Q: What does DD-PBE0 on HSE06 geometries give for a defect pair of an As-on-Ga antisite and a Ga-on-As antisite in zinc-blende gallium arsenide (F-43m) (-1 charge state, S = 1/2, near-C3v symmetry) (remark: this charge is never the stable one)?
A: The net spin on all the As atoms is 0.73 electrons and the net spin on all the Ga atoms is 0.27 electrons.

Task: estimate the r2SCAN meta-GGA result for an O atom (bonded to 2 In, 1 Ga and 1 Zn at 1.84 to 2.20 Å) in amorphous oxide with a metal composition of In:Ga:Zn = 3:2:1 (quenched, defect-free, sample ID 5) (remark: such values missed their lab check; a learned potential made the glass).
Answer: quadrupole coupling C_Q of ¹⁷O 2.31 MHz and field-gradient asymmetry η 0.83

Task: estimate the RPBE//rev-vdW-DF2 result for the Langmuir-Hinshelwood step hfac* + N2H4* → Hhfac* + NH2NH* on Rh(100) (Hhfac: hexafluoroacetylacetone (enol), hfac: hexafluoroacetylacetonate) (remark: not checked against measurements).
Answer: reaction energy (each species adsorbed separately) -0.21 eV

Q: What does RPBE on r²SCAN geometries give for vacancy-mediated Ir diffusion in nickel monoaluminide (NiAl) (Pm-3m) (starting from an Ir_Al–V_Al pair, whose minimum-energy arrangement puts Ir on the Ni sublattice) (remark: not checked against measurements; a lower, disordered structure isn't counted)?
A: The solute-vacancy binding energy (positive if they attract) is 0.38 eV.

Q: What does r²SCAN ΔSCF on r²SCAN+rVV10 geometries give for an N atom (in C10H26MoN3O; bonded to 2 C and Mo) of the adsorbed product of the step O-Mo(NtBu)2(NMe2)* + H2O → O-Mo(NtBu)(NHtBu)(NMe2)(OH)* (earlier: Mo(NtBu)2(NMe2)2 binds at O-H and loses NMe2 as HNMe2) on α-cristobalite SiO2 (101) with silanol number αOH = 4.9 nm⁻² (single silanols) (coverage = 0.61/nm2) (remark: its lab check passed, but had no case like this; the product may have lower forms)?
A: The core-level N 1s binding energy (from the vacuum level of the adsorbate-free surface, calibrated to one measured line) is 404.21 eV.

Task: estimate the LC-ωPBE-D3(BJ)/SMD//B3LYP-D4 result for the aqueous cleavage of the Si-Sb bond of Si(OH)3-SbH2 (a cluster model of antimony-doped silicon) by water (3 additional explicit water molecules, pure water, associative mechanism) (remark: this method missed its lab check).
Answer: Gibbs energy of the reactant complex relative to the separated reactants (25 °C) 11.2 kJ/mol, Gibbs energy of the first transition state relative to the separated reactants (Si-O forms, 25 °C) 60.3 kJ/mol, Gibbs energy of the first intermediate relative to the separated reactants (adduct, 25 °C) 57.1 kJ/mol, Gibbs energy of the second transition state relative to the separated reactants (Si-Sb breaks and H transfer, 25 °C) 68.5 kJ/mol, Gibbs energy of the second intermediate relative to the separated reactants (with the bond broken and a new group on the center, 25 °C) 36.4 kJ/mol and Gibbs energy of the third transition state relative to the separated reactants (H transfer, 25 °C) 36.7 kJ/mol

Q: What does optB88-vdW on rev-vdW-DF2 geometries give for an ordered monolayer of the carboxylic acid C13H26O2 (R-COOH → RCOO* + H*, R = dodecyl, H* on a surface anion) on bare MgO(100) (3.79 molecules per nm², 1 per cell) (remark: this kind of calculation missed its lab check; such changes were mostly too negative)?
A: The change in work function on coating (the step in the vacuum level, with no band bending) is 0.86 eV.

Q: What does r²SCAN+rVV10 give for a freestanding ZrO2 membrane with (010) faces and 5 cation layers, derived from the monoclinic P21/c polymorph (unpassivated) (remark: not checked against measurements)?
A: The mean bond length in cation layer 1 (counted from the surface, mean of both faces) is 2.092 Å, the mean bond length in cation layer 2 (counted from the surface, mean of both faces) is 2.143 Å and the mean bond length in cation layer 3 (counted from the surface, mean of both faces) is 2.139 Å.

Q: What does r²SCAN+rVV10 give for Pca2₁ ZrO2 with 6.25% Er on cation sites, compensated by vacancies on 1.56% of O sites (0% biaxial strain relative to the polar phase's (001) plane, lowest-energy orientation for this phase, one Zr30Er2O63 SQS cell)?
A: The volume per cation site is 34.22 Å³ and the mean in-plane stress (positive if tensile) is 0.0 GPa.

Q: What does r2SCAN meta-GGA give for an O atom (bonded to 1 In, 1 Ga and 1 Zn; 2.84 Å from the defect) at an O vacancy holding one H (charge -1; as H on metal; the missing O was bonded to 1 In, 1 Ga and 1 Zn; nearest metals Zn at 1.7 Å, Ga at 1.9 Å, In at 2.6 Å, Ga at 3.0 Å and Ga at 3.4 Å) in amorphous In-Ga-Zn oxide (In:Ga:Zn = 1:2:1) (remark: such values missed their lab check; a learned potential made the glass; it may ionize in a larger cell; metals trap two of the electrons, and in HSE06 such forms are almost never as stable as charge +1)?
A: The quadrupole coupling C_Q of ¹⁷O is 5.78 MHz and the field-gradient asymmetry η is 0.26.

Q: What does r²SCAN ΔSCF on r²SCAN+rVV10 geometries give for a C atom (in C8H21N2Si; bonded to 3 C and N; C-C 1.52 to 1.53 Å, C-N 1.53 Å) of reacted SiH2(NHtBu)2 (split into C8H21N2Si (on Si) and H (on Si)) on bare Si(100) p(2×2) surface with tilted dimers (coverage = 0.42/nm2) (remark: its lab check passed, but had no case like this; other products may be lower)?
A: The core-level C 1s binding energy (from the vacuum level of the adsorbate-free surface, calibrated to one measured line) is 291.60 eV.

Q: What does r²SCAN+rVV10 give for the reaction I(g) → I(surface) on ZrN(100) + 4.8 I/nm² (adsorbed on the bare surface) (simulation cell with a 0.84 nm² cross-section parallel to the surface) (remark: not checked against measurements)?
A: The mean reaction energy (from zero up to this coverage) is -3.55 eV.

Task: estimate the PBE0-D3(BJ)//ωB97X-D3(BJ) result for the reactant complex of the gas-phase ligand exchange Al(CH3CH(CH3)O)(CH3)2 + SiCl(CH3)3 → Al(CH3CH(CH3)O)(CH3)Cl + Si(CH3)4 (in the singlet electronic state) (remark: not checked against measurements).
Answer: enthalpy at 298 K relative to the separated reactants -39.3 kJ/mol

Task: estimate the r²SCAN+rVV10 result for (001)-oriented polar orthorhombic HfO2 (space group Pca2_1) between short-circuited titanium-terminated TiN(111) electrodes (8 cation planes thick, rock-salt TiN strained to fit the film, abrupt single-domain model, polarization counted from cubic fluorite, with 1/2 F added for each outermost cation at its top interface, polarized toward the top interface) (remark: not checked against measurements).
Answer: out-of-plane zero-field polarization of the structure in the film's middle (counted from cubic fluorite) 51.8 μC/cm², electric displacement field in the film's middle 51.0 μC/cm², out-of-plane strain in the film's middle (relative to the bulk at the same in-plane lattice) 0.0 % and mean out-of-plane polar cation-anion offset in the bulk 0.29 Å

Q: What does r²SCAN+rVV10 give for an uncharged 180° domain wall in an SnS-type monolayer of Ge2STe (Ge and S above, Ge and Te below) (started on a row with a lower metal, two walls per 6 cells) (remark: not checked against measurements; the wall may be at a saddle, and functionals differ widely)?
A: The wall energy (negative if stripes are preferred) is 122.32 meV/Å and the peak polar displacement between the walls as a share of the uniform layer's is 0.96.

Task: estimate the TASK result for an O vacancy near the interface of amorphous La2O3 on amorphous HfO2 (2.2 Å into the amorphous HfO2 from interface 2, at a site bonded to 4 Hf) (remark: one site in one model; the defect moves or rebonds away from this site; not converged with the cell's size; a lower structure may be missing; the same calculation in HSE06 missed its lab check).
Answer: transition level above valence band of amorphous La2O3 (+2/0) 2.99 eV